First-principles data

AlB2-type MgB₂, carbon on the boron site (C(B)), 1 in 48
functional: HSE06
remark: doubtful: it includes the strain energy of another functional's geometry
substitution energy: 0.0 eV

Cd₂HgSeTe₂ [Cm], (010)-oriented surface, 4.5 Å film
functional: HSE06
theoretical smallest direct gap: 2.438 eV

ZnTe [F-43m], Mo substituting for Zn, 1 in 16
functional: HSE06
theoretical gap between filled and empty levels: 1.492 eV

NaInSi2O6 [C2/c], Al substituting for Si, 1 in 8
functional: HSE06
substitution energy: 2.6 eV